Calculated properties

[HSE06 hybrid DFT] bixbyite In2O3 (Ia-3), Bi dopant on an In site, lowest-energy configuration for each charge state (remark: not checked against measurements): (+1/0) level relative to the valence band maximum = 1.76 eV, ∂(ε(+1/0) − E_VBM)/∂P = 20 meV/GPa, pressure coefficient of the depth of the (+1/0) charge transition level below the conduction band edge = 17 meV/GPa
[r2SCAN with HSE06 band edges] cubic Y2O3, Ge dopant on an Y site, Wyckoff 8a site, 6-fold coordinated by O, mean neighbour distance 2.28 Å (remark: the host's gap may be too narrow; this method missed its lab check): (+1/-1) level relative to the valence band maximum = 3.62 eV, (+1/-1) level's depth below the conduction band minimum = 2.04 eV
[r2SCAN meta-GGA] O at an interstitial site in a-Ga2O3, site average (remark: a learned potential made the glass; not checked against measurements, and a related check on crystals missed): (0/-2) level relative to the valence band maximum = 0.99 eV
[r2SCAN meta-GGA] diamond cubic Si, substitutional Sc, N↑ − N↓ equivalent to 0 μB at q = +1 and 1 μB at q = 0, higher-lying local minimum at q = 0 (remark: it has rearranged away from the named sites; this method missed its lab check): (+1/0) level relative to the valence band maximum = 0.23 eV, (+1/0) level's depth below the conduction band minimum = 0.55 eV
[r2SCAN+rVV10] free-standing 2H-MoSe2 monolayer with an adsorbed P atom (remark: the same atoms are lower as another defect; such values missed their lab check): (+1/0) level relative to the valence band maximum = 0.17 eV, (+1/0) level's depth below the conduction band minimum = 1.40 eV, CTL (+1/0) w.r.t. vacuum = -5.41 eV, (0/-1) level relative to the valence band maximum = 1.43 eV, (0/-1) level's depth below the conduction band minimum = 0.14 eV, CTL (0/-1) w.r.t. vacuum = -4.15 eV
[DD-RSH-CAM + a hydrogenic model with r2SCAN's band mass] rhombohedral Sb2Te3, interstitial As atom (remark: an unsure finite-size correction; a lower state may be missing; spin-orbit coupling matters here, and is left out; this method missed its lab check): (0/-1) level relative to the valence band maximum = 0.00 eV, (0/-1) level's depth below the conduction band minimum = 0.28 eV
[HSE06 hybrid DFT] free-standing 1T-HfS2 monolayer with Sn at the S site (remark: such values missed their lab check): (-1/-2) level relative to the valence band maximum = 2.61 eV, (-1/-2) level's depth below the conduction band minimum = -0.43 eV, CTL (-1/-2) w.r.t. vacuum = -4.45 eV
[r2SCAN meta-GGA] monoclinic HfO2, Br dopant on an O site, O site with Hf coordination number 3 and average bond distance 2.08 Å, supercell moment 1 μB for charge +2, 0 μB for charge +1 (remark: it has rearranged away from the named sites; one charge is never the lowest (negative U); this method missed its lab check): (+2/+1) level relative to the valence band maximum = 0.02 eV, (+2/+1) level's depth below the conduction band minimum = 4.57 eV
[G0W0@r2SCAN + r2SCAN+rVV10 relaxation energies] ZnTe (F-43m), interstitial W (remark: a lower state may be missing; spin-orbit coupling matters here, and is left out; less sure for a partly filled d or f shell; not converged with the cell's size; not checked against measurements): (+1/0) level relative to the valence band maximum = 1.56 eV
[G0W0@r2SCAN + r2SCAN relaxation energies] zincblende BP (F-43m), interstitial W atom (remark: a lower state may be missing; spin-orbit coupling matters here, and is left out; less sure for a partly filled d or f shell; not converged with the cell's size; not checked against measurements): (+2/+1) level relative to the valence band maximum = 0.30 eV, (+1/0) level relative to the valence band maximum = 0.88 eV
[r2SCAN with HSE06 band edges] 4H-SiC, Al dopant on a C site, at the 2b Wyckoff position with 4 Si nearest neighbours, average distance 1.88 Å (remark: a lower state may be missing; an unsure finite-size correction; a charge may not be stable; the host's gap may be too narrow; this method missed its lab check): (+3/+2) level relative to the valence band maximum = 0.68 eV, (+3/+2) level's depth below the conduction band minimum = 2.46 eV
[rev-vdW-DF2] F_ads on free-standing monolayer penta-PdS2 (remark: such values missed their lab check): (+1/0) level relative to the valence band maximum = 0.27 eV, (+1/0) level's depth below the conduction band minimum = 1.02 eV, CTL (+1/0) w.r.t. vacuum = -5.51 eV, (0/-1) level relative to the valence band maximum = 0.73 eV, (0/-1) level's depth below the conduction band minimum = 0.57 eV, CTL (0/-1) w.r.t. vacuum = -5.05 eV